{"formula": "Co2NiAl", "sg": "P4/mmm", "case": "-3% uniaxial strain along [110]", "xc": "r2SCAN", "net spin moment [Bohr magnetons per atom]": 0.79}
{"formula": "Pt3Pd3Ag3CdIn2", "sg": "Cmm2, #35", "xc": "PBEsol", "θD from the mean sound velocity [K]": 259.9}
{"formula": "LaAlSn", "sg": "P-6m2, #187", "xc": "HSE06", "minimum optical phonon frequency ω_min at the Γ point (imaginary modes negative) [cm⁻¹]": -65.85}
{"formula": "L12 PtCo3", "xc": "r2SCAN", "net spin moment [Bohr magnetons per atom]": 1.58}
{"formula": "In3Al4P6As", "sg": "R3m, #160", "xc": "LDA", "direction-averaged hole mass mh (harmonic mean) [mₑ]": 0.271}
{"formula": "InCu2Bi", "sg": "Pmmn", "xc": "WC", "volume per atom [Å^3/atom]": 19.9}
{"formula": "ordered TiS0.5Se0.5Te", "sg": "R3m, #160", "xc": "rVV10", "volume per atom [Å^3/atom]": 24.7}
{"formula": "BeGePAs", "sg": "I212121, #24", "xc": "PET-OMAD-S (machine-learned potential)", "volume per atom [Å^3/atom]": 18.4}
{"formula": "Zr2TaMo3", "sg": "P2/m, #10", "xc": "MS-PBEl", "D(E) averaged from about 0.2 eV below to about 0.2 eV above EF [states/eV per atom]": 1.050}
{"formula": "Sr2HfPtO6", "sg": "C2/m", "xc": "optB88-vdW", "remark": "doubtful", "electron band mass [mₑ]": 0.50}
{"formula": "ordered CsCl0.2I0.8", "sg": "Immm, #71", "xc": "r2SCAN", "minimum optical phonon frequency ω_min at the Γ point (imaginary modes negative) [cm⁻¹]": 11.72, "relative permittivity εr (electronic contribution, averaged over directions)": 2.580, "long-wavelength index of refraction (isotropic average)": 1.606}
{"formula": "Y2TiRh3", "sg": "P4/mmm, #123", "xc": "PBEsol", "second-order elastic constant C33 [GPa]": 205.9, "second-order elastic constant C44 [GPa]": 41.29, "unscreened plasma energy averaged over polarisation directions [eV]": 3.873, "ħω_p,ab [eV]": 3.658, "Drude plasma energy ħω_p along the c axis [eV]": 4.271, "directionally averaged resistivity–mean free path product [10⁻¹⁶ Ω m²]": 12.48}